When Vac_Ni (q = 0) (site 2 of 2) in MgNi4O8 (#166) (26-atom supercell) is calculated with r2SCAN (remark: doubtful: the moment doesn't fit the electron count, so bands are partly filled on this k-mesh), the total spin magnetic moment of the cell is 3.624 Bohr magnetons and the highest spin magnetic moment among all atomic sites is 1.552 Bohr magnetons.
We ran r²SCAN+rVV10 on Vac_Zn (q = 0) in Hg2Zn2OF6 (#227) (44-atom supercell) (remark: doubtful: the moment doesn't fit the electron count, so bands are partly filled on this k-mesh) and found that its total spin magnetic moment of the cell is 1.896 Bohr magnetons and its highest spin magnetic moment among all atomic sites is 0.348 Bohr magnetons.